Compound, System, Theory, Remark, Isotropic hyperfine coupling constant of ¹⁷⁷Hf [MHz], ¹⁷⁷Hf dipolar HFC A_dip (A∥ = A_iso + 2A_dip) [MHz]
ferroelectric orthorhombic HfO2, "O-site vacancy paired with a F dopant on an O site, charge 0, spin 1/2, on the O site with 3 Hf at a mean 2.10 Å and the O site with 4 Hf at a mean 2.18 Å, about C1 symmetry, nucleus: Hf with 6 O at 2.06 to 2.22 Å, 3.25 Å from the atom with the most spin", HSE, "hardly checked against measurements for such a metal; the electron may be partly the host's own; the orbital term is left out, and may be large; the isotropic part lacks core polarization", -5.16, 5.57